DFT results

At the DFT (PBEsol) level, a germanium atom occupying a silicon lattice site in zircon-type ZrSiO4 (substituted fraction x = 1/6) shows a substitution energy E_sub of 3.79 eV.
According to r2SCAN meta-GGA, the (101) Ta5Rh4Pt surface (P4/mmm, no. 123) (film 11.2 angstroms in thickness) has a density of states within about 0.2 eV of the Fermi energy of 0.728 states/eV per atom.
At the DFT (PBEsol) level, Sc2Pt2In (P4/mbm, no. 127) (remark: without LO-TO splitting) shows a highest Γ-point phonon frequency of 276 cm-1.
According to r2SCAN meta-GGA, a neutral calcium monovacancy (site 2 of 3) in Ca3Y (P4/nmm, no. 129) (32-atom supercell) has an avg. 1NN radial relaxation around the defect (+ outward, − inward) of -0.038 Å and a largest displacement magnitude among host-lattice atoms of 0.091 Å.
According to r2SCAN meta-GGA, YSc2In2N5 (R3m) has an a-axis lattice constant of 3.300 Å and a c of 39.99 Å.
According to DFT-LDA, the (001) surface of ZrGa2Al3 (C2/c) (7.8 Å film) (remark: doubtful: it includes the strain energy of another functional's geometry) has a specific surface energy of 1.03 J/m2.
According to DFT-LDA, a boron atom occupying a zinc lattice site in stannite-type Cu2ZnGeS4 (substituted fraction x = 1/4) has a calculated occupied-unoccupied gap of 0.000 eV.
According to HSE06 hybrid DFT, the (110) surface of VFeGa (I4mm) (18.1 Å film) has a workfunction of 4.61 eV.
According to LDA (VWN), the (001) CaPdIn2 surface (Cmcm, no. 63) (film 3.9 angstroms in thickness) (remark: doubtful: it includes the strain energy of another functional's geometry) has a specific surface energy of 1.24 J/m2.
According to r2SCAN meta-GGA, Ge substituting for As (next to 3 Al and 1 In) in In2Al2P3As (R3m) (1 in 6) has an a-axis lattice constant of 4.049 Å, a c of 80.03 Å, an average of the 4 shortest interatomic distances from the doping site of 2.492 Å and a change in average atomic volume of 0.106 %.
At the DFT (PBEsol) level, the (010) surface of Mg2Nb2O7 (C2/m) (4.4 Å film) shows a calculated Eg of 3.74 eV.
At the MACE-MPA-0 (machine-learned potential) level, a niobium atom occupying an antimony lattice site in SnSb2Te4 (R-3m, no. 166) (substituted fraction x = 1/8) (remark: doubtful: it includes the strain energy of another functional's geometry) shows a substitution energy E_sub of 0.19 eV.
At the r²SCAN+rVV10 level, Al substituting for Nb in Nb3S4 (P63/m) (1 in 12) shows a density of states within about 0.4 eV of the Fermi energy of 0.293 states/eV per atom.
According to v2-sregTM, Pt5In2 (Cccm, no. 66) has a density of states within about 0.4 eV of the Fermi energy of 0.503 states/eV per atom.
At the r2SCAN meta-GGA level, a sulfur atom occupying a phosphorus lattice site in RhP3 (Im-3, no. 204) (substituted fraction x = 1/24) shows a density of states within about 0.4 eV of the Fermi energy of 0.254 states/eV per atom.
At the PET-OMat-S (machine-learned potential) level, Ta substituting for Hf in HfTe2 (P63mc) (1 in 8) (remark: doubtful: it includes the strain energy of another functional's geometry) shows a substitution energy E_sub of 1.69 eV.